According to r2SCAN+rVV10, the reaction Si-O + HCl → Si-Cl + H-O of one molecule with one Si-O bond in Zn<sub>2</sub>SiO<sub>4</sub> with an amorphous structure (at one typical 1.61 Å bond of the attacked SiO4 unit, leaving O shared by 1 Si and 2 Zn, its other bonds at 108° and 143° to this one) (remark: a learned potential made the glass; other bonds change too; the molecule falls apart with no barrier; the attacked bond doesn't fully break; includes a lasting rearrangement of the glass) has a zero-point energy correction to the reaction energy (relative to the free gas and the empty glass) of 0.15 eV.
At the PBEsol ΔSCF on r2SCAN+rVV10 geometries level, a Cl atom (bonded to P, and to Hf of the surface; one of 2 alike) of intact adsorbed PCl3 on hydroxylated monoclinic HfO2(-111), with 2.3 terminal OH and 2.3 bridging OH per nm² (coverage 0.76 per nm²) (remark: its lab check passed, but had no case like this; at best metastable, as a reacted form is lower) shows a BE(Cl 2p3/2) relative to E<sub>vac</sub> of the surface prior to adsorption (single-line experimental calibration) of 205.44 eV.